{"formula": "Ga6S7", "sg": "P21/m", "xc": "PBEsol", "mean radius of the first coordination shell around the gallium site [Å]": 2.498}
{"formula": "Ga4NSb3", "sg": "Amm2", "xc": "LDA", "remark": "doubtful: the result may have an error that comes from the set-up or the analysis", "mean radius of the first coordination shell around the gallium site [Å]": 2.315}
{"formula": "AuGaSTe", "sg": "R3m", "case": "on the lattice of AuInSTe", "xc": "PBE", "remark": "doubtful", "mean radius of the first coordination shell around the gallium site [Å]": 2.300}
{"formula": "GaVAs2I2", "sg": "Cm", "xc": "PBE+D3(BJ)", "mean radius of the first coordination shell around the gallium site [Å]": 2.476}
{"formula": "Ga3As3N8", "sg": "Pm", "xc": "PBE", "mean radius of the first coordination shell around the gallium site [Å]": 1.931}
{"formula": "Ga4N3F3", "sg": "C2", "xc": "PBEsol", "mean radius of the first coordination shell around the gallium site [Å]": 2.041}